DFT results

We ran DFT (r2SCAN) on Ba3SrAu2O in Immm and found that its formation energy is -1.26 eV/atom.

We ran rev-vdW-DF2 on Ga3Al3N5Sb in P3m1, trigonal and found that its formation energy is -0.92 eV/atom.

When a sheet of Sb3AsSe6 in P21/m (1 layer) is calculated with r2SCAN+D4 (remark: doubtful: it includes the strain energy of another functional's geometry), the formation energy is -0.15 eV/atom.

When PtRh3Ni2Al6 in I4mm is calculated with DFT (r2SCAN), the formation energy is -0.96 eV/atom.

We ran MACE-MPA-0 (machine-learned potential) on Ta2IrAl3 in P63/mmc, hexagonal and found that its formation energy is -0.55 eV/atom.

When ordered Sr0.25Ca1.75Ni in P1, triclinic is calculated with DFT (r2SCAN), the formation energy is -0.06 eV/atom.

We ran r2SCAN+D3(BJ)-ATM on AgZnGa in P3m1, trigonal and found that its formation energy is 0.04 eV/atom.

We ran hybrid DFT (HSE06) on Zr4CoRu3Si4 in P-1, triclinic (remark: doubtful: it includes the strain energy of another functional's geometry) and found that its formation energy is -0.93 eV/atom.

When Ti6CrIr5 in Cmmm, orthorhombic is calculated with PET-OMat-S (machine-learned potential), the formation energy is -0.78 eV/atom.

When Hf2ZrMo3N6 in P-62m, hexagonal is calculated with PET-OMat-S (machine-learned potential), the formation energy is -0.96 eV/atom.

We ran PET-OMat-S (machine-learned potential) on Li4Al2GaBSe8 in C2, monoclinic and found that its formation energy is -0.90 eV/atom.

We ran MACE-MPA-0 (machine-learned potential) on La2Pd6P in R-3m, rhombohedral and found that its formation energy is -0.88 eV/atom.

We ran hybrid DFT (HSE06) on Mg2AuAg in Fm-3m, cubic (remark: doubtful: it includes the strain energy of another functional's geometry) and found that its formation energy is -0.43 eV/atom.

We ran PET-OMat-S (machine-learned potential) on Be2Zn2TeS3 in Cm and found that its formation energy is -0.67 eV/atom.

When Y5N in R-3m, rhombohedral is calculated with PET-OMAD-S (machine-learned potential), the formation energy is -0.59 eV/atom.

We ran r2SCAN+D3(BJ)+SOC on ordered Sn0.8Ge0.2S0.2Se1.8 in Cm, monoclinic (remark: doubtful: it includes the strain energy of another functional's geometry) and found that its formation energy is -0.39 eV/atom.